| compound | symmetry | system | method | remark | change in the relaxed work of separation per Sc atom (its segregation energy from the crystal to the new surface, negative if it embrittles) [eV] | relative change in the relaxed work of separation (from the pure crystal's) [%] |
|---|---|---|---|---|---|---|
| Mo | Im-3m, no. 229 | cleavage through a sheet of Sc on Mo sites in the (100) plane, 1 Sc per 4 primitive in-plane unit cells (planar density 2.52 × 10¹⁴ cm⁻²), electrically neutral cell, fracture plane between layers initially 1.58 Å apart | r²SCAN | this method missed its lab check; r2SCAN probably overstates the clean faces' magnetism | -1.58 | -9.3 |